DFT results

Co migration by the vacancy mechanism in fcc Ir (Fm-3m) (path: the lowest for long-range travel, on Ir's site, paired with a vacancy of Ir) was studied in RPBE (remark: the same calculation in PBEsol missed its lab check), where its lowest principal value of the elastic dipole difference, saddle point minus orientation-averaged ground state (positive = expansive) equals -1.0 eV, its ΔP2 (ΔP1 ≤ ΔP2 ≤ ΔP3), principal values of the saddle-point elastic dipole minus the orientation-averaged ground-state dipole, positive = expansive equals 3.3 eV and its ΔP_max, largest principal elastic dipole of the transition state after subtracting the orientation-averaged ground-state dipole (positive for dilatation of the crystal) equals 13.6 eV.
Within r²SCAN, a Sb substitutional paired with an interstitial C atom in diamond cubic Si (charge 0, Cs symmetry, local vibrational mode: the 3rd highest of 3, mostly of atoms other than the defect's C) is found to have a fraction of the mode's kinetic energy on a Si atom 1.80 Å from the defect's C atom of 0.33, a kinetic energy fraction of the mode localized on the larger contributor of the 2 Si neighbors at 1.77 Å from the defect C of 0.27 and a squared amplitude of the normalised mass-weighted eigenvector on a Si atom 1.77 Å from the defect C, smaller of 2 such values of 0.15.